Computed values

HSE12 gives AlGa3N3P [R3m] a theoretical band gap of 1.2 eV.
optB88-vdW predicts that Al4BiP3 [I-42m] has a theoretical band gap of 0.9 eV.
HSE06+D3(BJ) predicts that fluorite-type tin dioxide has a theoretical band gap of 1.7 eV. Experimentally, SnO2 (tetragonal, P42/mnm) has a band gap of 3.6 eV.
HSE06 gives PtTi [P213] a theoretical band gap of 0.0 eV.
LDA gives Mo6PbSn [Pm-3] (+1.5% biaxial strain in the (001) plane) a theoretical band gap of 0.0 eV.
r2SCAN+D3(BJ)+SOC gives C2Cl3N [P21/c] (at 1.5 GPa) a theoretical band gap of 4.6 eV.
SCAN predicts that beta1-AlCu3 [Fm-3m] (-0.5% uniaxial strain along [111]) has a theoretical band gap of 0.0 eV.
PBEsol gives CoGe2V5 [P-4m2] a theoretical band gap of 0.0 eV.